The recoil ejection of Hf from the surface of hydroxylated monoclinic HfO2(-111), with 2.3 terminal OH and 2.3 bridging OH per nm², then modified (OH replaced by Cl: 3.1 per nm²) (kick along the outward normal to the Hf atom, which has 5 Hf-O and 2 Hf-Cl bonds to the surface and lies 1.83 Å below the highest atom, 1.31 nm² cell at 0 K) was studied in RPBE on r2SCAN geometries (remark: not checked against measurements), where its energy required to fully detach neutral Hf without re-optimisation of any atomic positions equals 22.02 eV.